{"compound": "nitrogen dangling bond with three Ga neighbours plus an added Cl atom, near the interface of Si₃N₄ grown on the polar faces of Al₀.₂₅Ga₀.₇₅N", "system": "1.0 Å from the Si₃N₄/N-face Al₀.₂₅Ga₀.₇₅N(0001̄) interface (interface 2), on the Al₀.₂₅Ga₀.₇₅N side", "method": "DFT (r2SCAN)", "remark": "one site in one model; the site was built around H, so may be tight; a lower structure may be missing; the passivant also bonds to other atoms; not checked against measurements", "E_bind of Cl (isolated-atom reference, positive = stable against loss of the atom), same charge 0 with and without the atom [eV]": 0.33, "energy gain upon attaching an isolated chlorine atom with the electron chemical potential at the VBM of Al₀.₂₅Ga₀.₇₅N [eV]": 1.11}
{"compound": "the gas-phase dissociative ionization e⁻ + AsH2(hmds) → AsH(hmds) + H⁺ + 2 e⁻", "system": "hmds: bis(trimethylsilyl)amido", "method": "ωB97M-V//ωB97X-D3(BJ)", "remark": "not checked against measurements", "0 K thermochemical threshold energy [eV]": 16.28}
{"compound": "amorphous In-Ga-Zn-O (In:Ga:Zn = 2:3:1)", "system": "O atom (of a hydroxyl; neighbours Ga at 2.01 Å (which has 5 O), In at 2.18 Å (6 O), In at 2.38 Å (6 O); H at 0.972 Å; 0.97 Å from the defect) at interstitial H (charge +1; as a hydroxyl; nearest metals Ga at 2.5 Å, In at 2.6 Å, In at 2.8 Å, In at 2.8 Å and In at 3.1 Å), 1 eV smearing, energy calibration from the experimental ZnO peak position", "method": "LAK with a full core hole on r2SCAN geometries", "remark": "such values missed their lab check; a learned potential made the glass", "O K-edge absorption onset at a cross section of 0.25 Mb [eV]": 533.90, "center of gravity of the O K-edge absorption from 528 to 548 eV [eV]": 539.47, "energy position of peak 1 of 2 in the O K-edge X-ray absorption near-edge structure [eV]": 536.1, "E_peak (O K-edge XAS, 2nd of 2 peaks) [eV]": 541.1}
{"compound": "CHCC* → CH* + C2* on D0₂₃ ZrAl₃(110) (Al-terminated)", "method": "harmonic transition-state theory on RPBE//rev-vdW-DF2", "lg(k_fwd/s⁻¹) at 200 °C": -4.6, "lg(k_fwd/s⁻¹) at 300 °C": -1.6, "lg(k_fwd/s⁻¹) at 400 °C": 0.6, "log10 of the reverse rate coefficient in s⁻¹ per surface site at 300 °C, for unit coverages of the reacting species": 2.8}
{"compound": "the fifth transition state in the aqueous cleavage of the Ge-N bond of GeF3-NHGe(OH)3 (a cluster model of the oxidised surface of a nitride of Ge) by HF", "system": "3 further explicit waters, etchant at 1 mol/L, associative path; at this point: Ge-N breaks", "method": "B3LYP-D4/C-PCM", "Ge–N(leaving group) distance [angstrom]": 3.418, "abs(ν_imag) [1/cm]": 54}
{"compound": "gas-phase protolysis Pt(CH3)3Cp + N2H4 → Pt(NH2NH)(CH3)3 + CpH", "method": "transition-state theory with Eckart tunneling on r2SCAN-D4//ωB97X-D3(BJ)", "remark": "the same calculation in ωB97M-V missed its lab check on rates", "log10 of the high-pressure-limit rate constant (cm³ molecule⁻¹ s⁻¹) at 100 °C": -25.8, "log10 of the high-pressure-limit rate constant (cm³ molecule⁻¹ s⁻¹) at 200 °C": -22.7, "log10 of the high-pressure-limit rate constant (cm³ molecule⁻¹ s⁻¹) at 300 °C": -21.3, "log10 of the high-pressure-limit rate constant (cm³ molecule⁻¹ s⁻¹) at 400 °C": -20.3}
{"compound": "rutile GeO₂", "system": "(Sb_Ge + As_Ge) complex, charge 0, atom: O with 1 Ge at 1.83 Å, 1 Sb at 1.91 Å and 1 As at 2.14 Å, 1.9 Å from the defect", "method": "HSE06 ΔSCF on r2SCAN geometries", "remark": "such values missed their lab check", "binding-energy shift of the O 1s photoemission peak from its position in the defect-free material [eV]": -0.71}
{"compound": "two-layer CaI₂ in parallel orientation (bottom layer AbC, top layer BcA)", "system": "stacking notation starts at the bottom, capitals mark anions", "method": "rev-vdW-DF2", "remark": "not checked against measurements; sensitive to the choice of valence shells", "total energy relative to the AbC AbC-stacked bilayer [meV per unit cell]": 5.45, "perpendicular distance between facing atomic planes of neighbouring layers [angstrom]": 3.455}
{"compound": "alpha-quartz SiO₂", "space_group": "P3₂21, No. 154", "system": "(Liᵢ + C_O) complex, total spin moment of 1 μB in the +2 charge state and 2 μB in the +1 charge state, with a metastable structure in the +1 charge state", "method": "HISS", "remark": "one charge is never the lowest (negative U); the pair isn't bound at some charges; such values missed their lab check", "structural relaxation energy of the q = +2 state from the atomic positions of the q = +1 state [eV]": 2.14}
{"compound": "SiO₂/4H-SiC structure with polar interfaces", "system": "Si vacancy (charge +1; spin moment 1 μB; 5.8 Å into the 4H-SiC from the interface at the Si face (0001) of 4H-SiC; nearest its centre are C at 0.5 Å, C at 1.6 Å and C at 1.7 Å) in a stack", "method": "PBEsol on HSE06 geometries", "remark": "atoms' shifts narrowly missed their lab check; one small model of the interface; atoms move off their sites", "defect-induced ΔEB(Si 2p) (initial state, averaged over 2 atoms 3.0 Å from the defect center, higher of 2 distinct values there) [eV]": 0.47, "initial-state ΔBE of Si 2p induced by the defect, mean of 2 atoms at 3.1 Å from the defect's centre, the 3rd most positive of 3 sorts at that distance [eV]": 0.25, "initial-state ΔBE of Si 2p induced by the defect, mean of 2 atoms at 3.1 Å from the defect's centre, the 2nd most positive of 3 sorts at that distance [eV]": 0.35, "defect-induced initial-state Si 2p binding-energy shift for one atom 3.1 Å from the defect center (highest value among 3 site types at that distance) [eV]": 0.86, "initial-state contribution to the defect-induced Si 2p binding-energy shift ΔEB of an individual atom 3.2 Å from the defect center (algebraically lower of 2 distinct shifts at that distance) [eV]": 0.79, "defect-induced Si 2p XPS binding energy shift in the initial-state approximation for the one atom of the higher-valued of 2 types located 3.2 Å from the center of the defect [eV]": 0.85}
{"compound": "amorphous In-Ga-Zn-O (In:Ga:Zn = 1:2:1)", "system": "O atom (neighbours Ga at 1.89 Å (which has 5 O), Zn at 2.04 Å (4 O), In at 2.19 Å (6 O), In at 2.32 Å (7 O)), defect-free, melt-quenched sample 7, broadened by 1 eV, energy scale aligned to the experimental peak of ZnO", "method": "r2SCAN with a full core hole", "remark": "such values missed their lab check; a learned potential made the glass", "O K-edge absorption onset at a cross section of 0.25 Mb [eV]": 531.77, "center of gravity of the O K-edge absorption from 528 to 548 eV [eV]": 538.60, "energy position of peak 1 of 4 in the O K-edge X-ray absorption near-edge structure [eV]": 535.9, "E_peak (O K-edge XAS, 2nd of 4 peaks) [eV]": 538.6, "O K-edge absorption peak energy (3rd of 4 peaks) [eV]": 542.1, "photon energy of the 4th of 4 absorption maxima at the oxygen K edge [eV]": 545.5}
{"compound": "hexagonal La₂O₃", "space_group": "P3̄m1, No. 164", "system": "(N_O + Al_La) complex, charge +4, at a 4-fold site of O, C1 symmetry, local vibrational mode: the highest of 6", "method": "DFT (r2SCAN)", "remark": "its lab check passed, but had no case like this", "harmonic ¹⁴N → ¹⁵N isotope shift for the defect N atom [1/cm]": -25.2, "¹⁶O → ¹⁸O isotope shift of the harmonic frequency for an O atom 1.34 Å from the defect N atom [1/cm]": -15.4}
{"compound": "zinc blende SiGe", "system": "(Hᵢ + Ga_Si) complex, atomically ordered alloy, nearly Cs-symmetric defect with q = -1 and S = 1/2", "method": "DD-PBE0 on HSE06 geometries", "remark": "this charge is never the stable one; probably depends on the cell's size", "sum of Ga atomic spin populations [electrons]": 0.01, "sum of Ge atomic spin populations [electrons]": 0.36, "sum of H atomic spin populations [electrons]": 0.05, "sum of Si atomic spin populations [electrons]": 0.58}
{"compound": "reaction Ru(chd)(CO)3* → Ru(chd)(CO)2* + CO* on Ru(0001) precovered with 3.8 CO per nm²", "system": "1.59 nm² cell, chd: 1,3-cyclohexadiene", "method": "rev-vdW-DF2", "remark": "this method missed its lab check on clean surfaces' barriers", "reaction barrier measured from the adsorbed reactant [eV]": 0.14, "ETS − E(gas-phase reactant) [eV]": -3.64, "ΔETS relative to the clean surface (gas-phase reference for both) [eV]": -0.10}
{"compound": "β-Si₃N₄(101̄0) with surface densities of 4.5 nm⁻² for NH₂ and 4.5 nm⁻² for NH", "system": "band of the N-H stretch of hydrogen-bonded NH2 bonded to Hf and Si (one mode per cell) at the reacting site after the step N-H* + Hf(NMe2)4 → N-Hf(NMe2)3* + HNMe2, 1.3 nm² per periodic cell", "method": "DFT-PBEsol", "remark": "not checked against measurements; the product may have lower forms; rough, from few k-points", "IR intensity per cell summed over both in-plane directions [km/mol]": 1300}
{"compound": "SnF₄ surface with (001) orientation", "system": "reaction Sn* + 4 F* + 3 Htfac(g) → Sn vacancy + SnF(tfac)3(g) + 3 HF(g) (tfac = trifluoroacetylacetonate) at a top Sn atom (originally bonded to 6 F), 1.65 nm² slab cell", "method": "HSE06-D3(BJ)//r2SCAN+rVV10", "remark": "r2SCAN+rVV10 missed its lab check on which materials etch", "overall reaction energy per atom removed [eV]": 3.78}
{"compound": "gas-phase reaction MoO2(acac)2 + SiH3NHSiH3 → MoO2(N(SiH3)2)(acac) + Hacac", "system": "second reactant: a molecular model of an imide bridge; surface modeled: silicon nitride; Hacac: acetylacetone (enol), acac: acetylacetonate", "method": "ωB97X-D3(BJ)", "length of the newly formed Mo–N bond in the first product [angstrom]": 1.95, "Mo-N Mayer BO (bond formed, product 1)": 0.93, "q_Hirshfeld(Mo) in product 1 [e]": 0.96, "newly formed H–O bond distance in product 2 [angstrom]": 1.01, "Mayer bond index for the H-O bond formed in the second product": 0.86}
{"compound": "monoclinic Ga₂O₃", "system": "(Vac_Ga + N_O) complex, mean bond lengths 1.84 Å to the 4 O neighbours of the Ga site and 1.87 Å to the 3 Ga neighbours of the O site, net magnetization 1 μB at charge -1 and 0 μB at charge -2, metastable configuration of charge -1", "method": "DD-r2SCAN", "remark": "one charge is never the lowest (negative U); the host also self-traps holes; such values missed their lab check", "free-to-bound emission linewidth at 0 K (hole capture in charge state -2) [eV]": 0.53}
{"compound": "otherwise H-covered Si(110)", "system": "band of the Ge-H stretch of GeH3 bonded to Si (4 modes per cell) at the reacting site after the step Ge2H6(g) → GeH3* + GeH3* (at two top atoms that face each other across a trough (bare Si and bare Si)), 1.3 nm² cell", "method": "rev-vdW-DF2", "remark": "the product may have lower forms", "average length of the bonds undergoing the stretching vibration [angstrom]": 1.542}
{"compound": "protonolysis reaction NbF₅ + CH₃C(O)OH → Nb(CH₃C(O)O)F₄ + HF in the gas phase", "method": "ωB97M-V//ωB97X-D3(BJ)", "remark": "this method missed its lab check on activation energies; the saddle lies below the separated products", "298 K activation enthalpy for the singlet channel measured from the separated-reactant asymptote [kJ/mol]": -13.0}
{"compound": "pseudomorphic Si₀.₅Ge₀.₅/Si(001)", "system": "Ge atom (bonded to 4 Si at 2.38 to 2.40 Å; 3.9 Å from the defect's centre; 0.7 Å into the Si0.5Ge0.5 from the interface) at a Si vacancy (charge 0; 2.0 Å into the Si from the interface) in a stack", "method": "HSE06 ΔSCF", "remark": "atoms' shifts narrowly missed their lab check; one small model of the interface", "EB(Ge 2p, with defect) − EB(Ge 2p, same atom without defect) [eV]": -0.10}
{"compound": "hydroxylated bixbyite Y2O3(111), with 3.1 bridging OH per nm²", "system": "etch step *Y + *OH + HF(g) + HF(g) → *Y-F + HF(g) + H2O(g) (HF turning OH into H2O, with a second HF as the proton's relay), 1.94 nm² slab cell", "method": "RPBE//r2SCAN+rVV10", "remark": "not checked against measurements; the product is barely a minimum", "energy of reaction from the isolated reactants to the adsorbed products, without desorption [eV]": -1.66, "total desorption energy of both volatile products [eV]": 0.96}
{"compound": "N adatom on free-standing monolayer WSi₂N₄", "method": "hybrid DFT (HSE06)", "remark": "such values missed their lab check", "(0/+) charge transition level above the VBM [eV]": -0.16, "donor ionization energy (0/+) [eV]": 2.80, "(+1/0) transition level referenced to vacuum [eV]": -5.64, "acceptor ionization energy (−/0) [eV]": 0.99, "(−/0) charge transition level below the CBM [eV]": 1.64, "(0/-1) transition level referenced to vacuum [eV]": -4.49}
{"compound": "surface reaction CH₃C* → CH₃* + C* on tetragonal MoSi₂(110) with a mixed molybdenum/silicon termination", "method": "harmonic transition-state theory on rev-vdW-DF2", "remark": "this method missed its lab check on barriers", "lg(k_fwd/s⁻¹) at 200 °C": -6.1, "lg(k_fwd/s⁻¹) at 300 °C": -2.8, "lg(k_fwd/s⁻¹) at 400 °C": -0.5, "log10 of the reverse rate coefficient in s⁻¹ per surface site at 300 °C, for unit coverages of the reacting species": 5.0}